LDA predicts that a two-dimensional (2D) nanosheet of GeO has a m_e* of 0.56 m0.